Zr₄PN₂ [Cmcm, #63]; r2SCAN+rVV10; density of states N(E) averaged over approximately EF ± 0.4 eV: 0.440 states/eV per atom
corundum-type Ti₂O₃ [R3̄c, #167], In dopant on a Ti site (In_{Ti}), site fraction 1/16; vdW-DF-cx; density of states N(E) averaged over approximately EF ± 0.4 eV: 0.561 states/eV per atom
Zr₃SSe₄Te [P3m1, #156], neutral vacancy on the Te sublattice (V_{Te}), supercell of 36 atoms; GFN1-xTB (tight binding); density of states N(E) averaged over approximately EF ± 0.4 eV: 1.430 states/eV per atom
YSc₂AlC [P4/mmm, #123], Zr dopant on an Y site (Zr_{Y}), site fraction 1/8; DFT (r2SCAN) (remark: doubtful: the average over energy may be far from the value at the Fermi level itself, and can even change the other way); density of states N(E) averaged over approximately EF ± 0.4 eV: 0.265 states/eV per atom
Nb₁₄WMn [P4/mmm, #123], neutral Mn on the Nb site (Mn_{Nb}) (site 4 of 5), supercell of 32 atoms; optB88-vdW; density of states N(E) averaged over approximately EF ± 0.4 eV: 1.167 states/eV per atom
Ga7Al3 [P-1]; DFT (r2SCAN); density of states N(E) averaged over approximately EF ± 0.4 eV: 0.366 states/eV per atom
Pt₇Cu [Fm3̄m, #225], Mg dopant on a Cu site (Mg_{Cu}), site fraction 1/4; DFT (PBEsol); density of states N(E) averaged over approximately EF ± 0.4 eV: 1.087 states/eV per atom
PdCo₇Si₂Ge₂ [Pm, #6], neutral Si on the Ge site (Si_{Ge}) (site 1 of 2), supercell of 24 atoms; hybrid DFT (HSE06) (remark: doubtful: the cells may be in different spin or electronic states, so their differences needn't come from the stated change); density of states N(E) averaged over approximately EF ± 0.4 eV: 0.218 states/eV per atom; DOS spin polarization near EF: 7.81 %; total spin moment per cell: 16.74 μ_B; highest spin magnetic moment among all atomic sites: 1.704 μ_B
YRu₆As₄ [P6̄m2, #187], Pb dopant on an As site (Pb_{As}) (9-fold site), site fraction 1/12; DFT (LDA); density of states N(E) averaged over approximately EF ± 0.4 eV: 0.647 states/eV per atom
Ti₃Rh₂Pt₂ [C2/m, #12], Al dopant on a Pt site (Al_{Pt}), site fraction 1/8; DFT (r2SCAN); density of states N(E) averaged over approximately EF ± 0.4 eV: 0.779 states/eV per atom
SrRh₂B₂N [I4/mmm, #139]; r2SCAN+D3(BJ)-ATM; density of states N(E) averaged over approximately EF ± 0.4 eV: 0.250 states/eV per atom
MoP2 [Cmc21], Y substituting for Mo, 1 in 12; SG4; density of states N(E) averaged over approximately EF ± 0.4 eV: 0.261 states/eV per atom
AgCu₂GaS₄ [I4̄2m, #121], Si dopant on a Ga site (Si_{Ga}), site fraction 1/4; SOGGA11; density of states N(E) averaged over approximately EF ± 0.4 eV: 0.621 states/eV per atom
LaScHfPt₂ [F222, #22]; DFT (PBEsol); density of states N(E) averaged over approximately EF ± 0.4 eV: 0.840 states/eV per atom; polycrystalline shear modulus in the Voigt-Reuss-Hill approximation: 29.53 GPa; isotropic Young's modulus in the Voigt–Reuss–Hill (VRH) scheme: 81.73 GPa; Poisson's ratio νH in the Hill approximation: 0.384; vL (polycrystal): 3.738 km s⁻¹; transverse sound velocity vt of the polycrystalline aggregate: 1.623 km s⁻¹
ordered In₁.₅Al₀.₅NAs [Cm, #8], Sn dopant on an In site (Sn_{In}) (next to 1 N), site fraction 1/12; HISS; density of states N(E) averaged over approximately EF ± 0.4 eV: 0.060 states/eV per atom
Mg₂RhCoSb₂ [C2/c, #15]; HISS; density of states N(E) averaged over approximately EF ± 0.4 eV: 0.220 states/eV per atom; DOS spin polarization near EF: -5.14 %; highest spin magnetic moment among all atomic sites: 1.864 μ_B
ZrTaMo₁₄ [Cmmm, #65], neutral He interstitial (Heᵢ), supercell of 32 atoms; r2SCAN+SOC; density of states N(E) averaged over approximately EF ± 0.4 eV: 0.533 states/eV per atom
Mg₂Rh₉Zn [P4/mmm, #123], Cu dopant on a Rh site (Cu_{Rh}) (site 1 of 4), site fraction 1/36; DFT (PBEsol); density of states N(E) averaged over approximately EF ± 0.4 eV: 1.102 states/eV per atom
LaRh₆Si₃Sb [P6̄m2, #187], neutral vacancy on the Si sublattice (V_{Si}), supercell of 33 atoms; OFR2; density of states N(E) averaged over approximately EF ± 0.4 eV: 0.445 states/eV per atom
Nb₇Ru₆B₈ [P6/m, #175]; OFR2; density of states N(E) averaged over approximately EF ± 0.4 eV: 0.395 states/eV per atom
Ge₃Te₄ [R3̄m, #166]; vdW-DF3-opt1; density of states N(E) averaged over approximately EF ± 0.4 eV: 0.548 states/eV per atom
Ag₅AuCu₁₀ [Immm, #71]; GAM; density of states N(E) averaged over approximately EF ± 0.4 eV: 0.282 states/eV per atom; energy of mixing ΔE_mix (reference states: Au₃Cu₅ and Ag₃Cu₅, both in space group Cmmm): 0.045 meV per atom
cubic TiAl₃, Mg dopant on a Ti site (Mg_{Ti}), site fraction 1/8; WC; density of states N(E) averaged over approximately EF ± 0.4 eV: 0.539 states/eV per atom
Al [Fm-3m]; DFT (PBEsol) (remark: doubtful: the k-mesh, or the interpolation on it, may be too coarse); density of states N(E) averaged over approximately EF ± 0.4 eV: 0.419 states/eV per atom
Sr2LaYO8 [Cm]; optB88-vdW; density of states N(E) averaged over approximately EF ± 0.4 eV: 0.942 states/eV per atom
A15 Mo₃Al, Li dopant on a Mo site (Li_{Mo}), site fraction 1/24; DFT (r2SCAN); density of states N(E) averaged over approximately EF ± 0.4 eV: 0.494 states/eV per atom
NbAu2 [P6/mmm], Sn substituting for Nb, 1 in 9; DFT (PBEsol); density of states N(E) averaged over approximately EF ± 0.4 eV: 0.453 states/eV per atom
Zr₆In₄AlGa [I4/mmm, #139]; AM05; density of states N(E) averaged over approximately EF ± 0.4 eV: 0.706 states/eV per atom
Sr₂CuO₃ [Immm, #71], Se dopant on an O site (Se_{O}) (next to 2 Cu), site fraction 1/15; BEEF-vdW; density of states N(E) averaged over approximately EF ± 0.4 eV: 0.140 states/eV per atom
Sc₅PSe₄ [I4/m, #87], I dopant on a Se site (I_{Se}), site fraction 1/12; DFT (r2SCAN); density of states N(E) averaged over approximately EF ± 0.4 eV: 0.484 states/eV per atom
ordered NbW₀.₅Mo₀.₅Se₄ [P6̄m2, #187], neutral F interstitial (Fᵢ), supercell of 36 atoms; GFN1-xTB (tight binding); density of states N(E) averaged over approximately EF ± 0.4 eV: 0.483 states/eV per atom
Mg₃Y₃PdAuCu [P3, #143]; hybrid DFT (HSE06); density of states N(E) averaged over approximately EF ± 0.4 eV: 0.644 states/eV per atom